Computed values

- MgAg2SnSe4 (P-42m), +3% uniaxial strain along [001]: r2SCAN meta-GGA mean ε_trans -1.233 %
- MnZn2CoSe4 (P-42m, tetragonal), +1.5% uniaxial strain along [001]: HSE06 hybrid DFT mean ε_trans -0.327 %
- TiMo3Se2Te6 (P3m1, trigonal), -2% uniaxial strain along [1-100]: r2SCAN+rVV10 mean ε_trans 0.477 %
- ScSnSbTe4 (R3m, rhombohedral), -1% uniaxial strain along [0001]: r2SCAN+rVV10 mean ε_trans 0.214 %
- ordered Ga0.5Al0.5Sb (P3m1, trigonal), -1% uniaxial strain along [0001]: HSE06 hybrid DFT mean ε_trans 0.179 %
- BaCu2Al (R-3m, rhombohedral), +0.75% uniaxial strain along [0001]: r2SCAN meta-GGA mean ε_trans -0.092 %
- chalcopyrite CdSnAs2, +2% uniaxial strain along [110]: r2SCAN meta-GGA mean ε_trans -0.595 %
- Na2HgSiS4 (I-42m, tetragonal), -4.5% uniaxial strain along [110]: HSE06 hybrid DFT mean ε_trans 1.030 %
- Nb4Co3Ir (I4/mmm), -1.5% uniaxial strain along [110]: r2SCAN meta-GGA mean ε_trans 0.671 %
- CsY2TlSe4 (P-6m2, hexagonal), +0.5% uniaxial strain along [0001]: r2SCAN meta-GGA mean ε_trans -0.122 %
- Ta2MoSe4Te2 (P3m1), -3.6% uniaxial strain along [11-20]: rVV10 mean ε_trans 0.770 %
- MgSe (R3m, rhombohedral), +2% uniaxial strain along [1-100]: r2SCAN meta-GGA mean ε_trans -0.675 %
- V2In (I4/mmm), +3% uniaxial strain along [001]: r2SCAN meta-GGA mean ε_trans -0.731 %
- GeBi2Te4 (R-3m, rhombohedral), -0.5% uniaxial strain along [0001]: r2SCAN+rVV10 mean ε_trans 0.102 %
- Pt3Au2Cu (P-3m1, trigonal), -1% uniaxial strain along [1-100]: r2SCAN meta-GGA mean ε_trans 0.361 %
- BaMg3La2 (P4/mmm, tetragonal), -4.5% uniaxial strain along [110]: r2SCAN meta-GGA mean ε_trans 1.048 %
- SrCaAu2Ga2 (P-3m1), -1.5% uniaxial strain along [1-100]: r2SCAN meta-GGA mean ε_trans 0.555 %
- ordered Ge0.5Si0.5O2 (I41md, tetragonal), +1% uniaxial strain along [110]: r2SCAN meta-GGA mean ε_trans -0.301 %
- ordered Mg0.2Cd0.8S0.4Se0.6 (R3m, rhombohedral), -4.5% uniaxial strain along [0001]: r2SCAN meta-GGA mean ε_trans 1.414 %
- SnGeBi2Te5 (R3m, rhombohedral), +0.8% uniaxial strain along [1-100]: r2SCAN+rVV10 mean ε_trans -0.242 %
- Sn3Pt2S8Se2 (P3m1, trigonal), -1% uniaxial strain along [11-20]: r2SCAN+D3(BJ) mean ε_trans 0.328 %
- ilmenite NiTiO3, -1% uniaxial strain along [0001]: HSE06 hybrid DFT (remark: not the ground state) mean ε_trans 0.227 %
- CsK2ScP2O8 (P-3m1), +1.2% uniaxial strain along [11-20]: r2SCAN meta-GGA mean ε_trans -0.399 %
- SrCu2O2 (I41/amd), -1% uniaxial strain along [001]: r2SCAN meta-GGA mean ε_trans 0.517 %
- InAlPAs (P3m1), -3% uniaxial strain along [1-100]: r2SCAN meta-GGA mean ε_trans 0.784 %
- ordered Ba0.8Sr0.2Te (R-3m, rhombohedral), +1.2% uniaxial strain along [0001]: HSE06 hybrid DFT mean ε_trans -0.380 %
- delafossite LaCuO2 (R-3m), +3% uniaxial strain along [11-20]: HSE06 hybrid DFT mean ε_trans -0.808 %
- Co4Si (I4/m, tetragonal), -1% uniaxial strain along [001]: r2SCAN meta-GGA mean ε_trans 0.363 %
- ZnHfO3 (R3c, rhombohedral), +0.75% uniaxial strain along [1-100]: r2SCAN meta-GGA mean ε_trans -0.245 %
- CuPN2 (I-42d), +1.5% uniaxial strain along [110]: r2SCAN meta-GGA mean ε_trans -0.393 %
- InGaZnO4 (R3m), -1% uniaxial strain along [0001]: r2SCAN meta-GGA mean ε_trans 0.324 %
- α-MoTe2, +0.5% uniaxial strain along [11-20]: r2SCAN+rVV10 mean ε_trans -0.119 %